Simulation summary

monoclinic AsCa₂Ge₄P₃ (No. 6) by HSE06 (remark: doubtful: it includes the strain energy of another functional's geometry) → energy of mixing from CaGe2P2 and CaGe2As2 in the R-3m structure 3.323 meV/atom